First-principles data

near-interface C interstitial in nitrided SiO2/4H-SiC on the polar faces, 0.6 Å into the amorphous SiO2 from interface 2, the C face, (000-1), of 4H-SiC against nitrided SiO2, bonded to 1 N + 1 O + 1 Si at charge +2, bonded to 1 N + 1 O + 2 Si at charge -2
functional: HSE06
remark: one site in one model; one charge is only metastable; includes a wider rearrangement of the stack; this method missed its lab check; includes rebonding
mass-weighted displacement ΔQ between the charge states (+2/0): 16.3 amu^½ Å

calcium disilicide (CaSi2) (#166), site-exchange disorder, degree of long-range order η = 0.75, 1 for perfect order, 0 for a random alloy
functional: PBEsol
remark: the lattice partly rebuilt itself on relaxing
root-mean-square displacement of the atoms from their lattice sites: 0.70 Å
largest principal strain against the perfect crystal at equal volume (in any cell, uncertain by up to 2 points): 2.6 %

α-cristobalite SiO2(101) with 4.9 single silanols per nm², reaction O-AlMe(OiPr)* + H2O → O-AlMe(OH)* + iPrOH (co-reactant's ligand exchange; following O-H* + AlMe2(OiPr) → O-AlMe(OiPr)* + CH4; the grafted Al is bonded to one O and one OH of the surface), 1.63 nm² cell
functional: HSE06-D3(BJ)//r2SCAN+rVV10
lowest unoccupied level of the slab (after the step, with any gaseous product gone, relative to vacuum): -1.64 eV

forward step from cyclo[CH2CH2CH2CH2CH2CH2CHCH]* to cyclo[CH2CH2CH2CHCH2CH2CHCH]* + H* on the Al/Cu-terminated (101) surface of θ-CuAl2
functional: rev-vdW-DF2
remark: not checked against measurements
reaction energy (each species adsorbed separately): 0.25 eV

the gas-phase abstraction Ir(Me-amd)(CO)2 + O → Ir(CH3NC(CH2)NCH3)(CO)2 + OH, Me-amd: N,N'-dimethylacetamidinate
functional: ωB97M-V//ωB97X-D3(BJ)
remark: this method missed its lab check on activation energies
activation enthalpy at 298 K (from separated reactants, triplet path): -24.4 kJ/mol

reaction Rh(CH2CHCHCH2)(Cp)* → Rh(Cp)* + CH2CHCHCH2* on Rh(211) precovered with 11.2 H per nm², supercell area of 1.78 nm²
functional: harmonic transition-state theory on optB88-vdW//rev-vdW-DF2
remark: the same calculation in rev-vdW-DF2 missed its lab check on clean surfaces' barriers; may be too fast, as any rise to the separated fragments isn't counted
log10 of the forward rate constant in s⁻¹ (200 °C): 13.0
log10 of the forward rate constant in s⁻¹ (300 °C): 13.1
log10 of the forward rate constant in s⁻¹ (400 °C): 13.1
log10 of the reaction probability per collision from the gas (300 °C, if the layer doesn't block it): 0.0

strontium and tantalum co-doped Hf0.5Zr0.5O2, monoclinic P21/c polymorph, 6.25% and 12.5% of cation sites respectively, stress-free, Hf13Zr13Ta4Sr2O64 SQS supercell, one configuration
functional: PBEsol
remark: not checked against measurements
mean optical permittivity: 5.18

P on Si's site with added H near the interface of SiO2 on Si(001), 2.7 Å into the Si from interface 1
functional: HISS
remark: one site in one model; includes a wider rearrangement of the stack; its depth differs with its charge; not checked against measurements
binding energy (positive if bound) relative to a free H atom (charge +1 before and after): 0.95 eV

the reaction RuF5* → RuF4* + F* on Ru/Si-terminated CsCl-type RuSi(110) precovered with 16.5 Ru per nm², 0.97 nm² cell
functional: harmonic transition-state theory on optB88-vdW//rev-vdW-DF2
remark: the same calculation in rev-vdW-DF2 missed its lab check on clean surfaces' barriers; the program warned about an electronic state; it may split as it lands; may be too fast, as any rise to the separated fragments isn't counted
log10 of the forward rate constant in s⁻¹ (200 °C): 9.6
log10 of the forward rate constant in s⁻¹ (300 °C): 10.3
log10 of the forward rate constant in s⁻¹ (400 °C): 10.8

V_OH defect (one H inside an O vacancy) in a-In-Mg-Zn-O with In:Mg:Zn = 3:1:2, 0 charge state, H coordinated to two Zn (1.61, 1.89 Å) and one Mg (2.21 Å), nearest O 2.33 Å from H
functional: r2SCAN
remark: a learned potential made the glass
Bader charge of H: -0.51 e

Cu3Al (Pmmn), free-standing 0.84 nm thick (100) film, with the a axis shorter than b, 4 atomic layers
functional: RPBE on rescaled r2SCAN geometries
density of states at the Fermi level: 0.370 states/(eV atom)

the aqueous equilibrium [Ca(C2HO4)(H2O)6]⁺ ⇌ [Ca(C2O4)(H2O)6] + H⁺, ligand, in any protonation state: oxalate
functional: PBE0-D3(BJ)/SMD//B3LYP-D4 with no outer waters and a literature proton hydration energy
remark: the same calculation in ωB97M-V/SMD missed its lab check; the method's mean absolute error on like measurements is 4.1 log units
pKa at 25 °C: 4.9